{"formula": "CH3CH(CH3)OH adsorbed on Ru(0001) precovered with 4.9 C2H5 per nm²", "case": "1.02 nm² cell", "xc": "rev-vdW-DF2", "remark": "the layer has a lower arrangement that the search missed; the search may have missed a lower arrangement of the layer", "minimum adsorbate–surface O–Ru distance [Å]": 2.38, "intra-adsorbate C–C bond length [Å]": 1.52, "intra-adsorbate C–O bond length [Å]": 1.46}